First-principles data

Compound	Case	Functional	Remark	Quadrupole coupling C_Q of ¹⁷O [MHz]
amorphous InGaZnO4 of low density (5.24 g/cm³)	O atom (bonded to 3 In and 1 Ga; 3.12 Å from the defect) at an O vacancy (charge +2; the missing O was bonded to 1 In, 1 Ga and 1 Zn; nearest metals In at 2.5 Å, Zn at 2.7 Å, Ga at 2.8 Å, Zn at 3.0 Å and In at 3.1 Å)	HSE06 on r2SCAN geometries	such values missed their lab check; a learned potential made the glass	-4.42